{"formula": "amorphous HfO2 on monolayer WSe2", "case": "W atom (bonded to 5 Se at 2.49 to 2.53 Å and 2 W at 3.09 to 3.11 Å; 2.5 Å from the defect's centre; 3.1 Å into the monolayer WSe2 from the other interface) at a Se vacancy (charge 0; 1.6 Å into the monolayer WSe2 from the interface) in a stack", "xc": "HSE06 ΔSCF on HSE06+D3(BJ) geometries", "remark": "atoms' shifts narrowly missed their lab check; one small model of the interface", "core-level W 4f binding-energy shift (relative to the mean line inside the monolayer WSe2 without the defect) [eV]": 0.10}
{"formula": "monoclinic HfO2", "sg": "#14", "case": "complex formed by Si on the Hf site and W on the Hf site, charge +2, atom: W with 7 O at 1.87 to 2.22 Å, part of the defect", "xc": "PBEsol ΔSCF on r²SCAN geometries", "remark": "such values missed their lab check, which had only other elements", "core-level W 4f binding-energy shift (relative to W on Hf's site at charge +2) [eV]": -0.33}
{"formula": "W(001)/o-Hf0.5Zr0.5O2/W(001) heterostructure with excess O at an areal density of 6.0 nm⁻²", "case": "W atom (bonded to 1 N at 1.90 Å, 1 O at 1.94 Å and 5 W at 2.61 to 3.27 Å; bonded to the added N; in the electrode's outer plane that the polarization points towards) at interstitial N (in the electrode's outer plane that the polarization points towards) in a stack", "xc": "LAK ΔSCF on r²SCAN geometries", "remark": "atoms' shifts narrowly missed their lab check; one small model of the interface; the stack has a lower, rebuilt form; atoms move off their sites", "core-level W 4f binding-energy shift (relative to the same atom without the defect) [eV]": 0.48}
{"formula": "2H-WSe2", "sg": "P63/mmc", "case": "N on Se's site next to Ta on W's site, 2H polytype, at the measured lattice, charge 0, atom: W with 1 N at 2.00 Å and 5 Se at 2.53 to 2.56 Å, 2.0 Å from the defect", "xc": "HSE06 ΔSCF on r²SCAN geometries", "remark": "such values missed their lab check, which had only other elements", "core-level W 4f binding-energy shift (relative to the perfect crystal) [eV]": 0.04}
{"formula": "bixbyite In2O3", "case": "complex formed by W on the In site and Zn on the In site, charge +2, on the In site with 6 O at 2.13 to 2.23 Å, atom: W with 6 O at 1.83 to 2.14 Å, part of the defect", "xc": "PBEsol ΔSCF on r²SCAN geometries", "remark": "such values missed their lab check, which had only other elements", "core-level W 4f binding-energy shift (relative to W on In's site at charge +3) [eV]": -0.50}